{"formula": "Hf0.5Zr0.5O2 (orthorhombic, (100) orientation) on SiO2 (amorphous)", "case": "Hf atom (bonded to 6 O at 2.05 to 2.10 Å; 2.2 Å from the defect's centre; 4.1 Å into the orthorhombic Hf0.5Zr0.5O2 from the interface) at an O vacancy (charge +2; 5.7 Å into the orthorhombic Hf0.5Zr0.5O2 from the interface) in a stack", "xc": "HSE06 ΔSCF", "remark": "atoms' shifts narrowly missed their lab check; one small model of the interface; the alloy is an ordered stand-in; atoms move off their sites; the defect has rebonded away from its first site; the frozen core made Hf's shifts 21% too large in test molecules", "core-level Hf 4f binding-energy shift (relative to the same atom without the defect) [eV]": 0.47}
{"formula": "monoclinic HZO", "sg": "No. 7", "case": "Si atom occupying a Hf lattice site neighboring interstitial O, polar orthorhombic phase, Hf and Zr in alternate (001) planes, charge -2, on the O site with 2 Hf at 2.04 to 2.13 Å and 1 Zr at 2.17 Å and the O site with 2 Zr at 2.03 to 2.16 Å and 1 Hf at 2.13 Å, atom: Hf with 8 O at 2.05 to 2.34 Å, 2.2 Å from the defect", "xc": "HSE06 ΔSCF on r²SCAN geometries", "remark": "such values missed their lab check, which had only other elements; the frozen core may make Hf's shifts 10 to 20% too large", "core-level Hf 4f binding-energy shift (relative to the perfect crystal) [eV]": -0.48}